| Crystal | Case | Method | Remark | Result |
|---|---|---|---|---|
| otherwise H-saturated Si(110) surface | band of the Ge-H stretch of GeH bonded to three Si (one mode per cell) at the reacting site before the step Cl* + H* → HCl(g) (at two bonded surface atoms (Si-Cl and Ge-H)), supercell cross-section 1.3 nm² | rev-vdW-DF2 | not checked against measurements | per-cell infrared absorption intensity for light polarized normal to the surface 11 km/mol |
| reaction CH2NH2* → CH2* + NH2* on Si/Ti-terminated C54-TiSi2(131) (axes a < b < c) | - | rev-vdW-DF2 | this method missed its lab check | reaction barrier measured from the adsorbed reactant 0.85 eV |
| gas-phase dissociative ionization e⁻ + nacnac → CH3NC(CH3)CHC(CH3)NCH2 + H⁺ + 2 e⁻ | parent molecule: the neutral radical of the N,N'-dimethyl-2,4-pentanediiminato ligand | r2SCAN-D4//ωB97X-D3(BJ) | not checked against measurements | thermochemical threshold E$_{th}$(0 K) 15.91 eV |
| perovskite-structured CaTiO$_{3}$ | (111) film at +2% biaxial strain, space group Pc | r2SCAN+rVV10 | not checked against measurements | average Ca bond length 2.481 angstrom; minimum Ca bond distance d$_{min}$ 2.322 angstrom; ECN of Ca 7.7; maximum deviation of calcium from its ideal crystallographic position 0.27 angstrom; average Ti bond length 1.959 angstrom; minimum Ti bond distance d$_{min}$ 1.888 angstrom |